DFT results

slab model of the tetragonal Hf0.5Zr0.5O2 (112) surface (P42/nmc, free-standing, 8 cation layers), 3.6 x 3.6 x 5.2 Å reference cell for hkl, interleaved Hf and Zr planes, top and bottom surfaces each with 1 NH3 adsorbed per 37 Å² cell; r2SCAN+rVV10 (remark: not checked against measurements; it may have no barrier to the lower form; sensitive to the arrangement of H; only metastable); mean bond length in cation layer 7 (counted from the face with the higher vacuum level) 2.110 Å; mean bond length in cation layer 8 (counted from the face with the higher vacuum level) 2.091 Å